We ran Boltzmann equation in r2SCAN on BaPtO3 (barium platinate) (P63cm) (temperature: 300) and found that its smallest principal value of the lattice thermal conductivity tensor at 300 K calculated with the r²SCAN functional is 1.88 W/(m K), its lattice thermal conductivity anisotropy κ_max/κ_min at 300 K (r2SCAN) is 12.0, its mean relative phonon linewidth at 300 K (r2SCAN) is 1.3 % and its fractional contribution of intermode tunnelling to κph at T = 300 K from the phonon Boltzmann equation in r2SCAN is 3.55 %.